r2SCAN predicts that TiB2 in the amorphous state (NM calculation) (remark: a learned potential made the glass) has a mean Bader charge per B atom of -0.72 e and a mean Bader charge per Ti atom of 1.43 e.